r²SCAN run on InGaP2 (space group R-3m) finished: atomic volume = 18.7 Å³ per atom
PBE+rVV10L run on Sr2TiN2Br2 (space group I4/mmm), 20 GPa finished: atomic volume = 16.2 Å³ per atom